DFT results

HgF [P63mc]; HSE12 (remark: doubtful: it includes the strain energy of another functional's geometry); ΔE (vs. I4/mmm phase): 414.9 meV per atom
fcc indium metal; M06-SX (remark: doubtful: it includes the strain energy of another functional's geometry); ΔE (vs. I4/mmm phase): -28.87 meV per atom
Rh2Al3 [P-3m1]; HSE12s (remark: doubtful: it includes the strain energy of another functional's geometry); ΔE (vs. I4/mmm phase): 54.08 meV per atom